First-principles data

α-gallium nitride, Fe replacing Ga, charge 0, spin 5/2, about C3v symmetry, nucleus: Ga with 4 N at 1.95 to 1.96 Å, 5.18 Å from the atom with the most spin
functional: PBEsol on HSE06 geometries
remark: the isotropic part lacks core polarization
A_iso(⁶⁹Ga): -0.33 MHz
dipolar hyperfine coupling T(⁶⁹Ga) (A∥ = A_iso + 2T): 0.12 MHz

beta-gallium oxide [C2/m], Ga monovacancy complexed with Ge replacing Ga, charge -1, spin 1/2, on the Ga site with 4 O at a mean 1.84 Å and the Ga site with 4 O at a mean 1.84 Å, about Cs symmetry, nucleus: Ga with 6 O at 1.91 to 2.12 Å, 2.01 Å from the atom with the most spin
functional: PBEsol on HSE06 geometries
remark: this charge is never the stable one; the isotropic part lacks core polarization
A_iso(⁶⁹Ga): -72.2 MHz
dipolar hyperfine coupling T(⁶⁹Ga) (A∥ = A_iso + 2T): 0.31 MHz